- 2D PbSnSSe sheet with the SnS prototype structure, Sn and S on the upper face and Pb and Se on the lower face, relaxed from a polar start: DFT (PBEsol) (remark: not checked against measurements) metal-ion effective charge averaged over its polar off-centering 4.5 e
- SnS-type monolayer of SnGeS₂ (Ge and S above, Sn and S below), relaxed from a polar start: r²SCAN+rVV10 (remark: not checked against measurements) metal-ion effective charge averaged over its polar off-centering 4.1 e